Task: estimate the r2SCAN result for a freestanding (111) thin film (t = 0.71 nm) of ScAl3 (space group Pm-3m, No. 221) (thickness: 3 atomic layers, top-side adsorbate: ordered O at 3.5 atoms/nm², temperature: 300 K, transport direction: [10-1]) (remark: not checked against measurements).
Answer: electrical conductivity normalized to the bulk value for the same constant relaxation time 0.282

Task: estimate the r2SCAN result for a freestanding (0001) thin film (t = 0.8 nm) of MoP (space group P-6m2, No. 187) (conduction along [11-20] at 300 K, ordered array of 5.5 nitrogen adatoms per nm² on the upper face of 5 atomic layers ending in molybdenum on both sides) (remark: not checked against measurements).
Answer: electrical conductivity normalized to the bulk value for the same constant relaxation time 0.177